DFT results

formula & space group & system & functional & remark & result & experimental value \\
\hline
rhombohedral barium titanate & - & Ni interstitial & r2SCAN with HSE06 band edges & further charges may be stable & transition level above valence band (+4/+3) 0.56 eV; transition level below conduction band (+4/+3) 3.40 eV; transition level above valence band (+3/+2) 1.01 eV; transition level below conduction band (+3/+2) 2.95 eV; transition level above valence band (+2/+1) 2.82 eV; transition level below conduction band (+2/+1) 1.15 eV & - \\
4H-silicon carbide & P6_3mc, hexagonal & B at the C position, site 2a at 0 0 0.19, in the growth that favours it most & r2SCAN with HSE06 band edges & - & formation energy with Fermi level at valence band top (charge +1) 2.53 eV; formation energy with Fermi level at valence band top (charge 0) 2.03 eV; formation energy with Fermi level at valence band top (charge -1) 2.89 eV & - \\
triclinic tungsten trioxide & P-1, triclinic & (001)-oriented surface, O termination above WO2, from the bulk band edges & hybrid DFT (HSE06) & - & ionization energy 9.02 eV & - \\
Mn2TaAl & Fm-3m, cubic & (110)-oriented surface, Mn2TaAl termination above Mn2TaAl & DFT (r2SCAN) & - & work function 4.52 eV & - \\
Ir0.25Pd0.75F4 & Fdd2, orthorhombic & random substitutional alloy & hybrid DFT (HSE06) & - & calculated band gap 0.64 eV & - \\
orthorhombic tin selenide & Pnma, orthorhombic & vacant Se site, in the growth that favours it most & r2SCAN+rVV10 with HSE06 band edges & further charges may be stable & formation energy with Fermi level in mid gap 1.41 eV & - \\
C12H36AgBiI12N4 & P-1, triclinic & (001)-oriented surface, I termination above I and H, from the bulk band edges & r2SCAN+rVV10 & - & electron affinity 3.39 eV & - \\
BaAgSeF & P4/nmm & - & DFT (r2SCAN) & - & nearest neighbours (Ba–F) 2.65 Å; nearest neighbours (Ag–Se) 2.78 Å & - \\
Ca4Al2Si2O11 & C2, monoclinic & Al on the Si site & DD-RSH-CAM & further charges may be stable & transition level above valence band (+1/-1) 1.77 eV; transition level below conduction band (+1/-1) 6.61 eV & - \\
tetragonal strontium magnesium molybdate & - & Mo on the Mg site, in the growth that favours it most & r2SCAN with HSE06 band edges & further charges may be stable & formation energy with Fermi level at valence band top (charge +4) -12.69 eV; formation energy with Fermi level at valence band top (charge +3) -9.69 eV; formation energy with Fermi level at valence band top (charge +2) -6.27 eV; formation energy with Fermi level at valence band top (charge +1) -3.17 eV & - \\
Hf2ON2 & P1 & F on O's site, site 1a at 0.56 0.03 0.78, in the growth that favours it most & r2SCAN with HSE06 band edges & further charges may be stable & formation energy with Fermi level at valence band top (charge +1) -1.49 eV & - \\
AlSb0.964N0.036 & F-43m & random alloy & r2SCAN+rVV10 & - & mixing energy 50.9 meV/atom; interaction parameter 2.905 eV per shared site; density 4.27 g/cm³; volume above Vegard's law -0.4 % & - \\
Sb0.125Y1.875O3 & Ia-3, cubic & random substitutional alloy & hybrid DFT (HSE06) & - & calculated band gap with spin-orbit coupling 3.99 eV & - \\
monoclinic HfO2 & P21/c & Zr on Hf's site & DFT (r2SCAN) & - & transition level above valence band (0/-1) 4.71 eV & - \\
ZrPtGa & P-62c & neutral Ga vacancy, Ga-rich & DFT (r2SCAN) & ends as Pt on Ga's site beside a vacancy of Pt & formation energy 2.55 eV & - \\
α-gallium oxide & R-3c, rhombohedral & Zn at the Ga position & hybrid DFT (HSE06) & - & transition level above valence band (+1/0) 0.52 eV; transition level below conduction band (+1/0) 4.10 eV; transition level above valence band (0/-1) 0.78 eV; transition level below conduction band (0/-1) 3.84 eV & Ga2O3 (β, C2/m): defect level above the valence band = 0.79 eV (film, for Zn, deep acceptor, Zn on Ga site, Mg-Zn co-doped, optical absorption) \\